DFT results

amorphous InGaZnO4 generated with a cooling rate of 3 K/ps, Zn atom (bonded to 4 O; 3.84 Å from the defect) at an O vacancy (charge 0; the missing O was bonded to 3 Ga; nearest metals Ga at 1.7 Å, Ga at 1.9 Å, Ga at 2.4 Å, Ga at 2.8 Å and Zn at 3.3 Å) by r²SCAN (remark: such values missed their lab check; a learned potential made the glass) => QCC C_Q for Zn-67 -14.3 MHz, EFG tensor asymmetry 0.49